We ran PBEsol on NiFeMn in P3m1 and found that its elastic-constant Debye temperature TD is 605.3 K.